First-principles data

NaH3NBr [P2_1, No. 4] | PBEsol+D3(BJ) | calculated smallest valence-to-conduction band gap at the same k-point 4.103 eV
α2-trititanium aluminide, ε_biax = +1.2% in the (10-10) plane | SevenNet-0 (machine-learned potential) | strain energy per atom 1.322 meV/atom | mean in-plane normal stress in the tension-positive convention 0.968 GPa
Cu4Cr [I4/m, No. 87] | LDA (remark: doubtful: it includes the strain energy of another functional's geometry) | heat of formation 0.27 eV atom⁻¹
Co4AgSn5 [P4/mmm] | PET-OMat-S (machine-learned potential) | lowest optical-branch frequency at the BZ center (negative for an imaginary mode) -30.77 1/cm
nevskite (bismuth monoselenide), +1.5% [1-100] uniaxial strain | r²SCAN+D3(BJ) | mean transverse strain ε_trans -0.564 %
Pd2ZrO6 [P-31m, No. 162] | HSE06 | heat of formation -1.37 eV atom⁻¹
ZrTiIr [Imma] | PET-MAD-S 1.6 (machine-learned potential) | bulk elastic modulus 131 GPa
MgCdGe2As4 [P1] | r²SCAN | heat of formation -0.26 eV atom⁻¹